Calculated properties

An O atom (bonded to 1 In and 3 Ga; to 1 In and 2 Ga without the defect; 3.20 Å from the defect) at interstitial H (charge -1; as a hydroxyl; nearest metals Ga at 2.6 Å, In at 2.7 Å, Ga at 2.8 Å, Ga at 3.1 Å and Ga at 3.2 Å) in amorphous In-Ga mixed oxide with a molar In-to-Ga ratio of 1:5 was studied in HSE06 on r2SCAN geometries (remark: such values missed their lab check; a learned potential made the glass; metals trap two of the electrons, and in HSE06 such forms are almost never as stable as charge +1; includes a lasting rearrangement of the glass), where its NQCC C_Q for ¹⁷O equals 3.38 MHz.
An O atom (bonded to 2 In, 1 Ga and 1 Zn; 2.74 Å from the defect) at an O vacancy (charge +2; the missing O was bonded to 1 In and 1 Ga; nearest metals In at 2.3 Å, Zn at 2.9 Å, Ga at 3.1 Å, In at 3.2 Å and In at 3.3 Å) in amorphous InGaZnO4 cooled from the melt at 3 K/ps was studied in DFT-r2SCAN (remark: such values missed their lab check; a learned potential made the glass; includes a lasting rearrangement of the glass), where its NQCC C_Q for ¹⁷O equals -2.05 MHz and its asymmetry ηQ of the quadrupole coupling tensor equals 0.48.
Within LAK on r2SCAN geometries, an O atom (bonded to 1 In, 1 Ga and 2 Zn; 3.93 Å from the defect) at interstitial H (charge -1; as H on metal; nearest metals Ga at 1.6 Å, Ga at 1.8 Å, Zn at 2.8 Å, Ga at 3.1 Å and In at 3.2 Å) in amorphous In-Ga-Zn oxide (In:Ga:Zn = 1:4:1) (remark: such values missed their lab check; a learned potential made the glass; usually not the lowest form at this charge) is found to have a NQCC C_Q for ¹⁷O of 3.16 MHz.
Within DFT-r2SCAN, an O atom (bonded to 4 Zn at 1.94 to 2.03 Å) in amorphous In-Zn oxide (In:Zn = 1:1) (defect-free, quenched sample 6) (remark: such values missed their lab check; a learned potential made the glass) is found to have a NQCC C_Q for ¹⁷O of 2.83 MHz and an asymmetry ηQ of the quadrupole coupling tensor of 0.40.
Within LAK on r2SCAN geometries, an O atom (bonded to 2 In and 1 Zn; 3.87 Å from the defect) at interstitial H (charge -1; as H on metal; nearest metals In at 1.8 Å, In at 2.0 Å, Zn at 2.9 Å, Zn at 3.1 Å and In at 3.4 Å) in amorphous In-Zn mixed oxide with a molar In-to-Zn ratio of 2:1 (remark: such values missed their lab check; a learned potential made the glass; usually not the lowest form at this charge) is found to have a NQCC C_Q for ¹⁷O of 3.40 MHz.
An O atom (bonded to 2 In and 2 Ga; to 1 In and 2 Ga without the defect; 3.18 Å from the defect) at an O vacancy (charge 0; the missing O was bonded to 3 In and 1 Ga; nearest metals Ga at 1.6 Å, In at 2.1 Å, In at 2.6 Å, In at 2.6 Å and Ga at 3.6 Å) in amorphous In-Ga mixed oxide with a molar In-to-Ga ratio of 1:1 was studied in HSE06 on r2SCAN geometries (remark: such values missed their lab check; a learned potential made the glass), where its NQCC C_Q for ¹⁷O equals -4.47 MHz.
An O atom (bonded to 1 In, 1 Ga and 1 Zn at 1.81 to 2.13 Å) in a-In–Ga–Zn–O with cation ratio In:Ga:Zn = 1:3:6 (defect-free, quenched sample 5) was studied in DFT-r2SCAN (remark: such values missed their lab check; a learned potential made the glass; the sign means little, as η is near 1), where its NQCC C_Q for ¹⁷O equals -3.84 MHz and its asymmetry ηQ of the quadrupole coupling tensor equals 0.98.
Within HSE06 on r2SCAN geometries, an O atom (bonded to 3 Ga; 3.18 Å from the defect) at an O vacancy (charge 0; the missing O was bonded to 2 Ga and 1 Zn; nearest metals Ga at 1.5 Å, Ga at 1.5 Å, Zn at 2.3 Å, Ga at 2.9 Å and Ga at 3.3 Å) in amorphous Ga-Zn oxide (Ga:Zn = 2:1) (remark: such values missed their lab check; a learned potential made the glass) is found to have a NQCC C_Q for ¹⁷O of 5.09 MHz.
An O atom (bonded to 1 In and 2 Ga; 3.04 Å from the defect) at interstitial H (charge -1; as H on metal; nearest metals Ga at 1.7 Å, In at 2.1 Å, Zn at 3.5 Å, Ga at 3.6 Å and Ga at 3.8 Å) in a-In–Ga–Zn–O with cation ratio In:Ga:Zn = 1:2:1 was studied in LAK on r2SCAN geometries (remark: such values missed their lab check; a learned potential made the glass; usually not the lowest form at this charge; includes a lasting rearrangement of the glass), where its NQCC C_Q for ¹⁷O equals -3.50 MHz.
An O atom (bonded to 1 In, 1 Ga and 1 Zn; 2.62 Å from the defect) at an O vacancy (charge +2; the missing O was bonded to 1 In, 1 Ga and 2 Zn; nearest metals Ga at 1.9 Å, Zn at 2.3 Å, Zn at 2.3 Å, In at 2.8 Å and Zn at 3.4 Å) in a-In–Ga–Zn–O with cation ratio In:Ga:Zn = 1:3:2 was studied in LAK on r2SCAN geometries (remark: such values missed their lab check; a learned potential made the glass), where its NQCC C_Q for ¹⁷O equals 4.95 MHz.
Within LAK on r2SCAN geometries, an O atom (bonded to 1 In and 2 Ga; to 2 In and 2 Ga without the defect; 3.01 Å from the defect) at an O vacancy holding one H (charge -1; as H on metal; the missing O was bonded to 3 In; nearest metals In at 1.8 Å, In at 2.3 Å, In at 2.5 Å, Zn at 2.9 Å and Ga at 3.0 Å) in a-In–Ga–Zn–O with cation ratio In:Ga:Zn = 2:3:1 (remark: such values missed their lab check; a learned potential made the glass; metals trap two of the electrons, and in HSE06 such forms are almost never as stable as charge +1) is found to have a NQCC C_Q for ¹⁷O of 5.63 MHz.
Within LAK on r2SCAN geometries, an O atom (bonded to 2 Ga and 1 Zn; 3.70 Å from the defect) at interstitial H (charge -1; as a hydroxyl; nearest metals Zn at 2.6 Å, In at 2.6 Å, Ga at 2.6 Å, Zn at 2.6 Å and Ga at 2.7 Å) in amorphous In-Ga-Zn oxide (In:Ga:Zn = 5:1:3) (remark: such values missed their lab check; a learned potential made the glass; it may ionize in a larger cell; metals trap two of the electrons, and in HSE06 such forms are almost never as stable as charge +1; includes a lasting rearrangement of the glass) is found to have a NQCC C_Q for ¹⁷O of 3.16 MHz.
An O atom (bonded to 2 In, 1 Ga and 1 Zn; 3.96 Å from the defect) at an O vacancy (charge 0; the missing O was bonded to 1 In and 2 Ga; nearest metals In at 1.5 Å, Ga at 1.6 Å, Ga at 2.4 Å, Zn at 2.7 Å and In at 3.4 Å) in a-In–Ga–Zn–O with cation ratio In:Ga:Zn = 3:1:1 was studied in HSE06 on r2SCAN geometries (remark: such values missed their lab check; a learned potential made the glass; the sign means little, as η is near 1), where its NQCC C_Q for ¹⁷O equals -2.89 MHz.
An O atom (bonded to 3 Ga at 1.83 to 1.89 Å) (the higher in coupling of 2 such) in amorphous Ga-Zn mixed oxide with a molar Ga-to-Zn ratio of 5:1 (defect-free, quenched sample 6) was studied in HSE06 on r2SCAN geometries (remark: such values missed their lab check; a learned potential made the glass), where its NQCC C_Q for ¹⁷O equals 6.33 MHz.
An O atom (bonded to 1 In and 2 Ga; 3.22 Å from the defect) at interstitial H (charge -1; as a hydroxyl; nearest metals Ga at 2.4 Å, Ga at 2.5 Å, Ga at 2.7 Å, Ga at 2.8 Å and In at 3.2 Å) in amorphous In-Ga mixed oxide with a molar In-to-Ga ratio of 1:2 was studied in LAK on r2SCAN geometries (remark: such values missed their lab check; a learned potential made the glass; it may ionize in a larger cell; metals trap two of the electrons, and in HSE06 such forms are almost never as stable as charge +1), where its NQCC C_Q for ¹⁷O equals 4.96 MHz.
An O atom (bonded to 1 Ga and 2 Zn; 2.92 Å from the defect) at an O vacancy holding one H (charge +1; as H on metal; the missing O was bonded to 2 Ga and 1 Zn; nearest metals Zn at 1.9 Å, Ga at 2.0 Å, Ga at 3.1 Å, Zn at 3.3 Å and Zn at 3.5 Å) in amorphous Ga-Zn oxide (Ga:Zn = 1:1) was studied in LAK on r2SCAN geometries (remark: such values missed their lab check; a learned potential made the glass), where its NQCC C_Q for ¹⁷O equals 3.68 MHz.